CaLa2PbO6 (R-3, no. 148)
functional: HSE
average volume per atom: 15.5 A^3/atom

C7H5NO5 (P-1, no. 2), biaxial ε∥ = +1.6%, (100) plane
functional: rVV10
remark: doubtful
CBM effective mass: 3.60 mₑ

SrGaSiH (P3m1)
functional: r²SCAN
CBM effective mass: 0.28 mₑ

L12 PdCu3
functional: HSE
formation energy: -0.16 eV atom⁻¹

PtZrMoSe6 (P3m1, no. 156)
functional: rVV10
average volume per atom: 23.2 A^3/atom

Zr2TiCrS8 (P-3m1, no. 164), keeping the Zr2TiTaS8 lattice
functional: HSE
computed bandgap: 0.00 eV

Y2Co5P2 (P4/mmm, no. 123)
functional: WC
spin polarisation in the vicinity of the Fermi level: -35.46 %
largest local spin magnetic moment μ_spin: 0.484 μB

CuCr5Se8 (F-43m)
functional: GGA-PBEsol
electronic density of states near the Fermi level (within about 0.4 eV): 0.303 states/eV per atom
spin polarisation in the vicinity of the Fermi level: 91.85 %
largest local spin magnetic moment μ_spin: 3.297 μB

PtNO2F6 (Cmmm), +0.8% uniaxial strain along [010]
functional: r²SCAN+D3(BJ)
net spin moment: 0.10 μ_B/atom

TaNi2B4 (Immm), at 4.5 GPa
functional: HSE03
electronic density of states near the Fermi level (within about 0.2 eV): 0.278 states/eV per atom

Rb2AgCrI6 (P-3m1, no. 164), antiferromagnetic order between adjacent (0001) planes
functional: GGA-PBEsol
average volume per atom: 37.9 A^3/atom

HfNbN (P4/nmm)
functional: HSE
average volume per atom: 14.0 A^3/atom

PtRhNiAl3 (P4mm), +2.4% uniaxial strain along [110], other dimensions held
functional: GGA-PBEsol
electronic density of states near the Fermi level (within about 0.2 eV): 0.400 states/eV per atom

Y3SiC (Pm-3m, no. 221)
functional: PET-OMat-S (machine-learned potential)
average volume per atom: 22.0 A^3/atom

Pb3Cd2S5 (I4/mmm, no. 139), biaxial ε∥ = -0.75%, (100) plane
functional: PET-OMat-S (machine-learned potential)
average volume per atom: 24.6 A^3/atom

HfZrPt2Pd4 (P4/mmm, no. 123)
functional: HSE
remark: doubtful: the average over energy may be far from the value at the Fermi level itself, and can even change the other way
electronic density of states near the Fermi level (within about 0.2 eV): 0.152 states/eV per atom

C5N4 (R3c, no. 161)
functional: HSE06+D3(BJ)
computed bandgap: 7.55 eV

Ge3Si5 (Fmm2, no. 42)
functional: HSE
computed bandgap: 0.95 eV

PtNi2In (I-4m2, no. 119)
functional: MACE-MPA-0 (machine-learned potential)
remark: without LO-TO splitting
highest phonon wavenumber at q = 0 (without LO–TO splitting): 199 cm^-1

FeAu2In (Pmmm, no. 47), uniaxial strain ε = -1.5% along [100]
functional: BEEF-vdW
net spin moment: 0.00 μ_B/atom

Fe3Pd3Pt2 (Pmmm, no. 47)
functional: BEEF-vdW
computed bandgap: 0.00 eV

AgLaPt2Al2 (P-3m1, no. 164), keeping the MgLaPt2Al2 lattice
functional: DFT-LDA
electronic density of states near the Fermi level (within about 0.2 eV): 0.545 states/eV per atom

Ba2TaGeO6 (P4/mmm, no. 123), keeping the Ba2TaSnO6 lattice
functional: optB86b-vdW
electronic density of states near the Fermi level (within about 0.2 eV): 0.083 states/eV per atom

Sc10Sb3As5Te2 (Amm2)
functional: r²SCAN
electronic density of states near the Fermi level (within about 0.4 eV): 0.261 states/eV per atom